First-principles data

Calculations on a Co dopant on a Ru site (8-fold site) in Hf3Ru2 [#147] (1-in-12 replacement) with r²SCAN yield a substitution energy E_sub of -0.01 eV.
Calculations on a B dopant on a Si site (site 2 of 2) in VSiC2 [#156] (1-in-8 replacement) with r²SCAN yield a substitution energy E_sub of 1.89 eV.
With PBE, we obtain for a C dopant on a P site in Ga3PAs2 [#156] (in-plane biaxial strain of +0.5%, (0001) orientation (pseudocubic {111}), 1-in-4 substitution) a substitution energy E_sub of 3.07 eV.
Calculations on a S dopant on a N site (site 2 of 2) in β-tritin tetranitride [#176] (1-in-16 replacement) with PBE yield a substitution energy E_sub of -0.23 eV.